[SevenNet-l3i5+D3(BJ) (machine-learned potential)] Ti2Si3C5 (space group #160), uniaxially strained by +1.6% along [1-100], zero transverse strain: energy relative to the unstrained cell = 2.523 meV/atom, uniaxial stress, positive in tension = 4.500 GPa
[PBEsol] SrGeN2 (space group #129) (remark: doubtful: it includes the strain energy of another functional's geometry): formation energy = -0.49 eV/atom
[PBE] molybdenum chromium antimonide (MoCrSb4) (space group #3), under biaxial strain of -3% in the (010) plane, other dimensions fixed: mean distance to the nearest neighbour = 2.658 Å, shortest distance from Cr to its first shell of neighbours = 2.651 Å, longest distance from Cr to its first shell of neighbours = 2.662 Å
[LDA] ordered Hf0.5Zr0.25Ti0.25O2 (space group #25), biaxial ε∥ = +2%, (001) plane: hole mass (harmonic mean over directions) = 2.570 m_e
[Stillinger-Weber (force field)] ordered ZnS0.5Se0.375Te0.125 (space group #156): volume = 22.2 Å³/atom
[PW91] strontium lead titanium oxide (SrPbTi2O6) (space group #123): theoretical band gap = 1.84 eV; vs measured: Pb0.5Sr0.5TiO3 (alloy): optical gap = 3.55 eV (film)
[PET-MAD-S 1.6 (machine-learned potential)] Pb2SbBr (space group #156), same cell size and shape as Pb2SbI: lowest optical phonon at the zone centre (negative if imaginary) = 41.56 cm⁻¹
[Stillinger-Weber (force field)] ordered Hg0.5Zn0.5S (space group #156): shear modulus (Hill average) = 28.08 GPa, Young's modulus (Hill average) = 76.04 GPa, elastic constant C11 = 130.3 GPa, elastic constant C12 = 67.34 GPa, elastic constant C13 = 63.88 GPa, elastic constant C33 = 130.0 GPa
[WC] bismuth vanadium bromide (BiVBr6), atomically thin sheet, +3% uniaxial strain along the shortest lattice vector, other dimensions fixed: net magnetic moment = 0.25 μB/atom
[PET-OMat-S+D3(BJ) (machine-learned potential)] ordered ZnTe0.25Se0.75 (space group #215): lowest optical phonon at the zone centre (negative if imaginary) = 59.38 cm⁻¹
[vdW-DF-cx] rock-salt PbSe: Poisson's ratio (Hill average) = 0.262, longitudinal speed of sound in a polycrystal = 3.349 km/s, transverse speed of sound in a polycrystal = 1.903 km/s, elastic Debye temperature = 204.0 K; vs measured: Poisson's ratio = 0.27 (polycrystal), longitudinal speed of sound = 3200 m/s (300 K, ultrasonic pulse-echo), transverse speed of sound = 1750 m/s (300 K, ultrasonic pulse-echo), Debye temperature = 144 K
[PBE] indite (FeIn2S4), FM spin arrangement (remark: doubtful: it includes the strain energy of another functional's geometry): formation energy = -0.44 eV/atom
[PBEsol] silver tantalum sulfide (AgTaS3) (space group #161): bulk modulus = 87 GPa
[PET-OMat-S (machine-learned potential)] Cr3CoS4Br4, atomically thin sheet, uniaxial strain εxx = +2.4%, x ∥ shortest lattice vector: energy relative to the unstrained cell = 4.353 meV/atom, uniaxial stress, positive in tension = 2.042 N/m
[PBE] GeSi2N4 (space group #6), biaxial ε∥ = +1%, (001) plane: lattice constant a = 7.863 Å, lattice constant b = 3.014 Å, lattice constant c = 7.792 Å, density = 3.842 g/cm³, mean distance to the nearest neighbour = 1.762 Å, shortest distance from Si to its first shell of neighbours = 1.733 Å
[PET-OMat-S (machine-learned potential)] ordered PbZr0.5Ti0.5O3 (space group #99): bulk modulus = 80 GPa; vs measured: PbZr0.5Ti0.5O3 (alloy): bulk modulus = 76 GPa (ceramic, sample possibly porous)
[SevenNet-l3i5 (machine-learned potential)] yttrium lutetium ruthenium carbide (YLuRu6C4) (space group #191), biaxial ε∥ = +0.75%, (0001) plane: volume = 12.7 Å³/atom
[PBE0@PBE] strontium magnesium selenide (SrMgSe2) (space group #123): theoretical band gap = 2.38 eV
[PBEsol] ZrTiSi2 (space group Cmmm): density of states within about 0.2 eV of the Fermi level = 0.525 states/eV per atom
[PBE] scandium titanium nitride (Sc3TiN4) (space group #221), +1% axial strain in the [111] direction: theoretical band gap = 0.00 eV
[LDA] bismuth scandium oxide (BiScO3) (space group #161): formation energy = -2.58 eV/atom
[SCAN] ordered Sc1.5Al1.5YN4 (space group #8) (remark: doubtful: it includes the strain energy of another functional's geometry): formation energy = -1.70 eV/atom
[r²SCAN] WMoIrPt intermetallic (space group #25), -1% axial strain in the [001] direction: density of states within about 0.2 eV of the Fermi level = 0.471 states/eV per atom, mean Fermi velocity = 5.694 10⁵ m/s, energy relative to the unstrained cell = 2.265 meV/atom, uniaxial stress, positive in tension = -5.132 GPa
[PET-OMat-S (machine-learned potential)] ordered MgS0.875Se0.125 (space group #156): volume = 23.6 Å³/atom
[GW (G0W0@PBE)] ordered Mg0.5Zn0.5O (space group #123), -1.6% axial strain in the [110] direction: theoretical band gap = 2.92 eV; vs measured: Mg0.5Zn0.5O (alloy): band gap = 4.5 eV (film)
[PBEsol] SnSi3CGe3 (space group Pmm2), -3.6% biaxial strain in the (001) plane, other dimensions held: theoretical band gap = 0.00 eV
[rigid-ion Morse (force field)] ordered SrZr0.5Ti0.5O3 (space group #38), under 2 GPa (remark: doubtful): volume = 13.2 Å³/atom
[Stillinger-Weber (force field)] sphalerite (ZnS): shear modulus (Hill average) = 21.80 GPa, Young's modulus (Hill average) = 59.89 GPa, elastic constant C11 = 104.4 GPa, elastic constant C12 = 66.03 GPa, elastic constant C44 = 23.76 GPa, Poisson's ratio (Hill average) = 0.373; vs measured: shear modulus = 31.5 GPa (cubic), Young's modulus = 74.5 GPa (zinc blende), C11 = 102 GPa (cubic), C12 = 65 GPa (sphalerite, single crystal, 298 K), C44 = 45 GPa (zincblende, 298 K), Poisson's ratio = 0.29 (sphalerite, CVD material)
[PBE+U] potassium manganese nickel oxide (K14MnNiO9) (space group #143): volume = 21.2 Å³/atom
[PBEsol] In6P5As (space group #156) (remark: doubtful: the gap is so narrow that the bands may be inverted): mean electron effective mass = 0.03 m_e
[r²SCAN] AuCuAl4 (space group Cccm): density of states within about 0.4 eV of the Fermi level = 0.332 states/eV per atom
[PBEsol] YCuOS (space group Pmm2), +2.4% biaxial strain in the (001) plane: lowest optical phonon at the zone centre (negative if imaginary) = 89.06 cm⁻¹